Q: What does transition-state theory on r2SCAN+rVV10 give for the reaction HfCp2Cl2 → Hf(C5H5)2Cl* + Cl* (HfCp2Cl2 = dichlorobis(cyclopentadienyl)hafnium) on amorphous HfO2 with 6.7 OH per nm² (1.19 nm² cell, gas at 10 Pa) (remark: this method missed its lab check on sticking probabilities; a lower path may exist; one patch of a glass that a learned potential made)?
A: The log10 of the pre-exponential factor for the reaction from the adsorbed state in s⁻¹ at 250 °C is 11.7 and the decadic logarithm of the rate coefficient in s⁻¹ for reaction out of the adsorbed state at 250 °C is 6.2.

Q: What does transition-state theory on r2SCAN+rVV10 give for the reaction Ru(tmm)(CO)3 → Ru(tmm)(CO)2* + CO (Ru(tmm)(CO)3 = tricarbonyl(trimethylenemethane)ruthenium) at a full inhibitor layer of butanethiol (bound by BuSH + OH* → C4H9S* + H2O; 3.8 per nm²) on model Ru native oxide: disordered RuO2 overlayer on Ru(0001), 3.8 OH per nm² (1.57 nm² supercell, gas pressure 10 Pa) (remark: not checked against measurements; a higher saddle may lie on the way; from a constrained structure, not a true saddle; one patch of a glass that a learned potential made; other bonds change too; the true top may be higher; with estimated vibrations)?
A: The log10 of the pre-exponential factor for the reaction from the adsorbed state in s⁻¹ at 250 °C is 12.4 and the decadic logarithm of the rate coefficient in s⁻¹ for reaction out of the adsorbed state at 250 °C is -19.5.

Q: What does transition-state theory on r2SCAN+rVV10 give for the reaction [C5H7O2]* + Ru(EtCp)2 → EtCp* + [C5H7O2]Ru(EtCp) (Ru(EtCp)2 = bis(ethylcyclopentadienyl)ruthenium) at a full inhibitor layer of acetylacetone (enol) (bound by Hacac + NH2* → C5H7O2* + NH3; 3.4 per nm²), less one molecule per cell, on non-crystalline Si3N4 with 4.3 surface NH2 and 4.3 surface NH per square nanometer (1.16 nm² supercell, gas pressure 10 Pa) (remark: not checked against measurements; from a constrained structure, not a true saddle; its edge-sharing tetrahedra may be unusually reactive; one patch of a glass that a learned potential made; the slab has a lower form; with estimated vibrations)?
A: The log10 of the pre-exponential factor for the reaction from the adsorbed state in s⁻¹ at 250 °C is 12.9 and the decadic logarithm of the rate coefficient in s⁻¹ for reaction out of the adsorbed state at 250 °C is -50.0.

Q: What does transition-state theory on r2SCAN+rVV10 give for the reaction O-H* + MoCl5 → O-MoCl4* + HCl at a full inhibitor layer of (3-aminopropyl)triethoxysilane (bound by APTES + H* → SiC7H18NO2* + C2H6O; 1.4 per nm²) on amorphous SiO2 with 4.1 OH per 100 Å² of surface (1.45 nm² supercell, gas pressure 10 Pa) (remark: not checked against measurements; an unconfirmed saddle; one patch of a glass that a learned potential made; the slab has a lower form; with estimated vibrations)?
A: The log10 of the pre-exponential factor for the reaction from the adsorbed state in s⁻¹ at 400 °C is 11.3 and the decadic logarithm of the rate coefficient in s⁻¹ for reaction out of the adsorbed state at 400 °C is 6.3.

Q: What does transition-state theory on r2SCAN+rVV10 give for the reaction Cl* + Si2H6 → SiH3* + SiH3Cl on Cl-passivated Si(100)-2×1 with each dimer atom bonded to one Cl (1.18 nm² supercell, gas pressure 10 Pa) (remark: this method missed its lab check on sticking probabilities; a higher saddle may lie on the way; a lower, reacted state exists; the saddle covers only part of the step; with estimated vibrations)?
A: The log10 of the pre-exponential factor for the reaction from the adsorbed state in s⁻¹ at 250 °C is 11.1 and the decadic logarithm of the rate coefficient in s⁻¹ for reaction out of the adsorbed state at 250 °C is -11.6.

Q: What does transition-state theory on r2SCAN+rVV10 give for the reaction WOCl4 → WOCl3* + Cl* at a full inhibitor layer of butanethiol (bound by BuSH → C4H9* + S* + ½ H2; 2.7 per nm²), less one molecule per cell, on clean W(110) surface (1.48 nm² supercell, gas pressure 10 Pa) (remark: not checked against measurements; an unconfirmed saddle; with estimated vibrations)?
A: The log10 of the pre-exponential factor for the reaction from the adsorbed state in s⁻¹ at 400 °C is 13.2 and the decadic logarithm of the rate coefficient in s⁻¹ for reaction out of the adsorbed state at 400 °C is 12.3.

Q: What does transition-state theory on r2SCAN+rVV10 give for the reaction Hf(NMe2)4 → C8H23HfN4* + H* (by C-H scission; Hf(NMe2)4 = tetrakis(dimethylamido)hafnium) at a full inhibitor layer of hexamethyldisilazane (bound by SiMe3(NHSiMe3) → Si2C6H18N* + ½ H2; 1.9 per nm²) on clean Ru(0001) surface (1.57 nm² supercell, gas pressure 10 Pa) (remark: not checked against measurements; other bonds change too; with estimated vibrations)?
A: The log10 of the pre-exponential factor for the reaction from the adsorbed state in s⁻¹ at 250 °C is 8.6 and the decadic logarithm of the rate coefficient in s⁻¹ for reaction out of the adsorbed state at 250 °C is 4.8.

Task: estimate the transition-state theory on r2SCAN+rVV10 result for the reaction [C5H9O2]* + MoO2Cl2 → Cl* + [C5H9O2]MoO2Cl* at a full inhibitor layer of pivalic acid (bound by tBuCOOH → C5H9O2* + ½ H2; 3.9 per nm²), less one molecule per cell, on bare (100) face of TiN (1.78 nm² supercell, gas pressure 10 Pa) (remark: not checked against measurements; a higher saddle may lie on the way; an unconfirmed saddle; other bonds change too; the adsorbed precursor is ionized, so this holds only at about one per cell; with estimated vibrations).
Answer: log10 of the pre-exponential factor for the reaction from the adsorbed state in s⁻¹ at 400 °C 10.5 and decadic logarithm of the rate coefficient in s⁻¹ for reaction out of the adsorbed state at 400 °C -4.9

Task: estimate the transition-state theory on r2SCAN+rVV10 result for the reaction Ru(tmm)(CO)3 → Ru(tmm)(CO)2* + CO (Ru(tmm)(CO)3 = tricarbonyl(trimethylenemethane)ruthenium) at a full inhibitor layer of acetic acid (bound by AcOH + OH* → C2H3O2* + H2O; 5.7 per nm²), less one molecule per cell, on wurtzite CoO(0001) with 5.7 bridging OH per nm² (a model of native cobalt oxide) (1.40 nm² supercell, gas pressure 10 Pa) (remark: not checked against measurements; with estimated vibrations).
Answer: log10 of the pre-exponential factor for the reaction from the adsorbed state in s⁻¹ at 250 °C 13.0 and decadic logarithm of the rate coefficient in s⁻¹ for reaction out of the adsorbed state at 250 °C -7.6

Q: What does transition-state theory on r2SCAN+rVV10 give for the reaction O-H* + Ru(EtCp)(NC4H4) → O-Ru(NC4H4)* + EtCpH (Ru(EtCp)(NC4H4) = (ethylcyclopentadienyl)(pyrrolyl)ruthenium) on amorphous MoO3 with 4.1 OH per nm² (a model of molybdenum's native oxide) (1.46 nm² cell, gas at 10 Pa) (remark: this method missed its lab check on sticking probabilities; one patch of a glass that a learned potential made; with estimated vibrations)?
A: The log10 of the pre-exponential factor for the reaction from the adsorbed state in s⁻¹ at 250 °C is 12.6 and the decadic logarithm of the rate coefficient in s⁻¹ for reaction out of the adsorbed state at 250 °C is -2.2.

Task: estimate the transition-state theory on r2SCAN+rVV10 result for the reaction [C5H9O2]* + MoO2Cl2 → Cl* + [C5H9O2]MoO2Cl at a full inhibitor layer of pivalic acid (bound by tBuCOOH + OH* → C5H9O2* + H2O; 3.6 per nm²), less one molecule per cell, on amorphous Al2O3 with 7.2 OH per 100 Å² of surface (1.11 nm² supercell, gas pressure 10 Pa) (remark: not checked against measurements; from a constrained structure, not a true saddle; one patch of a glass that a learned potential made; the products lie above the transition state; the slab has a lower form; with estimated vibrations).
Answer: log10 of the pre-exponential factor for the reaction from the adsorbed state in s⁻¹ at 400 °C 13.2 and decadic logarithm of the rate coefficient in s⁻¹ for reaction out of the adsorbed state at 400 °C -2.3

Task: estimate the transition-state theory on r2SCAN+rVV10 result for the reaction Mo(NtBu)2(NMe2)* + H2 → MoH(NtBu)(NHtBu)(NMe2)* on AlN(0001), with NH2 on three in four of the top Al atoms and NH3 on the rest, carrying the product of N-H* + Mo(NtBu)2(NMe2)2 → N-Mo(NtBu)2(NMe2)* + HNMe2 (1.00 nm² supercell, gas pressure 10 Pa) (remark: not checked against measurements; the polar slab has an unscreened field; the precursor's own reaction is doubtful; with estimated vibrations).
Answer: log10 of the pre-exponential factor for the reaction from the adsorbed state in s⁻¹ at 250 °C 9.2 and decadic logarithm of the rate coefficient in s⁻¹ for reaction out of the adsorbed state at 250 °C -7.7

Q: What does transition-state theory on r2SCAN+rVV10 give for the reaction Hf(NMe2)4 → C8H23HfN4* + H* (by C-H scission; Hf(NMe2)4 = tetrakis(dimethylamido)hafnium) at a full inhibitor layer of butylphosphonic acid (bound by BuPO3H2 → PC4H10O3* + ½ H2; 5.9 per nm²), less one molecule per cell, on clean Mo(110) surface (1.54 nm² supercell, gas pressure 10 Pa) (remark: not checked against measurements; a structure isn't fully relaxed; from a constrained structure, not a true saddle; the inhibitors move aside, over an unknown barrier; the reference layer relaxed to a lower form; with estimated vibrations)?
A: The log10 of the pre-exponential factor for the reaction from the adsorbed state in s⁻¹ at 250 °C is 9.1 and the decadic logarithm of the rate coefficient in s⁻¹ for reaction out of the adsorbed state at 250 °C is -57.0.

Task: estimate the transition-state theory on r2SCAN+rVV10 result for the reaction Ta(NMe2)5 → Ta(NMe2)4* + NMe2* (with further changes of bonds; Ta(NMe2)5 = pentakis(dimethylamido)tantalum) on Cu2O(100) with 5.6 bridging OH/nm² (model of native copper oxide) (1.43 nm² supercell, gas pressure 10 Pa) (remark: this method missed its lab check on sticking probabilities; the saddle may be that of another motion; with estimated vibrations).
Answer: log10 of the pre-exponential factor for the reaction from the adsorbed state in s⁻¹ at 250 °C 11.1 and decadic logarithm of the rate coefficient in s⁻¹ for reaction out of the adsorbed state at 250 °C 5.3

Q: What does transition-state theory on r2SCAN+rVV10 give for the reaction [C5H13O2Si]* + HfCl4 → Cl* + [C5H13O2Si]HfCl3* at a full inhibitor layer of trimethoxy(propyl)silane (bound by Si(nPr)(OMe)3 + H* → SiC5H13O2* + CH4O; 2.3 per nm²), less one molecule per cell, on hydroxylated m-ZrO2(-111) with 4.5 bridging OH/nm² (1.33 nm² supercell, gas pressure 10 Pa) (remark: not checked against measurements; with estimated vibrations)?
A: The log10 of the pre-exponential factor for the reaction from the adsorbed state in s⁻¹ at 250 °C is 13.1 and the decadic logarithm of the rate coefficient in s⁻¹ for reaction out of the adsorbed state at 250 °C is -18.4.

Q: What does transition-state theory on r2SCAN+rVV10 give for the reaction [C5H7O2]* + Ru(tmm)(CO)3 → [C5H7O2]Ru(tmm)(CO)2* + CO (Ru(tmm)(CO)3 = tricarbonyl(trimethylenemethane)ruthenium) at a full inhibitor layer of acetylacetone (enol) (bound by Hacac + OH* → C5H7O2* + H2O; 2.0 per nm²), less one molecule per cell, on amorphous TiO2 with 4.1 OH per 100 Å² of surface (1.46 nm² supercell, gas pressure 10 Pa) (remark: not checked against measurements; an unconfirmed saddle; one patch of a glass that a learned potential made; with estimated vibrations)?
A: The log10 of the pre-exponential factor for the reaction from the adsorbed state in s⁻¹ at 250 °C is 12.7 and the decadic logarithm of the rate coefficient in s⁻¹ for reaction out of the adsorbed state at 250 °C is -7.0.

Task: estimate the transition-state theory on r2SCAN+rVV10 result for the reaction SiMe3(NMe2) → C5H14NSi* + H* (by C-H scission, with the H going to the surface's Cl; SiMe3(NMe2) = (dimethylamino)trimethylsilane) on Cu(100), with half a layer of Cl in fourfold hollows (c(2×2)) (1.01 nm² supercell, gas pressure 10 Pa) (remark: this method missed its lab check on sticking probabilities; with estimated vibrations).
Answer: log10 of the pre-exponential factor for the reaction from the adsorbed state in s⁻¹ at 250 °C 11.4 and decadic logarithm of the rate coefficient in s⁻¹ for reaction out of the adsorbed state at 250 °C -8.8

Task: estimate the transition-state theory on r2SCAN+rVV10 result for the reaction O-[C3H9Si]* + Ru(EtCp)2 → O-Ru(EtCp)* + [C3H9Si]EtCp (Ru(EtCp)2 = bis(ethylcyclopentadienyl)ruthenium) at a full inhibitor layer of (dimethylamino)trimethylsilane (bound by SiMe3(NMe2) + H* → SiC3H9* + C2H7N; 2.7 per nm²) on amorphous WO3 surface bearing 4.1 OH groups per square nanometer, a model of the native oxide on W metal (1.46 nm² supercell, gas pressure 10 Pa) (remark: not checked against measurements; from a constrained structure, not a true saddle; one patch of a glass that a learned potential made; with estimated vibrations).
Answer: log10 of the pre-exponential factor for the reaction from the adsorbed state in s⁻¹ at 250 °C 13.2 and decadic logarithm of the rate coefficient in s⁻¹ for reaction out of the adsorbed state at 250 °C -35.5